Calculated properties

Ge₅Pb₃ [Amm2, #38] by HSE06 -> average DOS within approximately ±0.2 eV of the Fermi level 0.120 states/eV per atom, isotropic shear modulus μ (Hill approximation) 26.31 GPa, Hill-averaged Young's modulus 66.44 GPa, Poisson's ratio (Hill) 0.263, polycrystalline longitudinal elastic wave velocity vl 3.430 km s⁻¹, vt (polycrystal) 1.946 km s⁻¹